OH-terminated amorphous TiO2 (4.1 OH nm⁻²), inhibitor layer of aniline (bound by aniline + OH* → C6H6N* + H2O), A = 1.46 nm² per cell by HSE06-D3(BJ)//r2SCAN+rVV10 (remark: r2SCAN+rVV10 missed its lab check on layers' densities and losses; one patch of a glass that a learned potential made) -> differential adsorption reaction energy per molecule, 0 → 0.7 molecules/nm² (negative = exothermic) -0.20 eV, differential adsorption reaction energy per molecule, 0.7 → 1.4 molecules/nm² (negative = exothermic) 0.14 eV, differential adsorption reaction energy per molecule, 1.4 → 2 molecules/nm² (negative = exothermic) 0.18 eV